DFT results

formula & symmetry & method & result \\
\hline
Ru$_{5}$Ir & Cm & DFT-r2SCAN & ⟨V$_{Bader}$⟩(Ru) 13.3 Å^3; ⟨V$_{Bader}$⟩(Ir) 15.1 Å^3 \\
YPdBC & P4/nmm & DFT-r2SCAN & Fermi-level DOS projected onto Y 4d orbitals (per eV per Y atom) 0.25; Fermi-level DOS projected onto Pd 4d orbitals (per eV per Pd atom) 0.12; Fermi-level DOS projected onto B 2p orbitals (per eV per B atom) 0.16; Fermi-level DOS projected onto C 2p orbitals (per eV per C atom) 0.11 \\
La$_{4}$SbNSe$_{2}$ & Cmcm & r2SCAN+rVV10 & ⟨V$_{Bader}$⟩(La) 24.2 Å^3; ⟨V$_{Bader}$⟩(Sb) 48.5 Å^3; ⟨V$_{Bader}$⟩(N) 16.6 Å^3; ⟨V$_{Bader}$⟩(Se) 33.6 Å^3 \\
ScCuSn$_{2}$ & Cmcm & DFT-r2SCAN & unscreened intraband plasma energy 3.86 eV; minimum unscreened plasma energy over polarizations 2.76 eV; position of the lowest plasmon resonance 13.65 eV; −ε$_{1}$/ε$_{2}$ at 633 nm 0.13; absorptance averaged over the solar spectrum in the opaque limit 37 %; daylight transmission at 10 nm thickness 19 % \\
RbTl$_{2}$PaSe$_{4}$ & P2/m & r2SCAN+rVV10 & m$_{h}$ at 8° to [100] 0.40 m0; b-axis hole mass m$_{h}$,b 0.80 m0; m* of holes at 8° from the normal to (001) 2.9 m0 \\
Sr$_{3}$Ag$_{2}$Al$_{4}$ & C2/m & DFT-r2SCAN & ω$_{p}$ 3.18 eV; v$_{F}$,rms 4.57 ×10⁵ m/s; product of electrical resistivity ρ and carrier mean free path λ 24.0 ×10⁻¹⁶ Ω m²; smallest principal plasma frequency 2.24 eV; max. plasma freq. 4.07 eV; figure of merit ρλ along the optimal transport axis 15.1 ×10⁻¹⁶ Ω m² \\
V3Ga2Al & Cmmm & DFT-r2SCAN & magnitude of the Al quadrupole coupling constant 7.85 MHz; Al NQR frequency ν$_{NQR}$ (highest line) 2.35 MHz \\
Fr$_{2}$RbLuF$_{6}$ & Fm$\bar{3}$m & DFT-r2SCAN & ⟨V$_{Bader}$⟩(Fr) 41.4 Å^3; ⟨V$_{Bader}$⟩(Rb) 24.0 Å^3; ⟨V$_{Bader}$⟩(Lu) 11.6 Å^3; ⟨V$_{Bader}$⟩(F) 17.5 Å^3 \\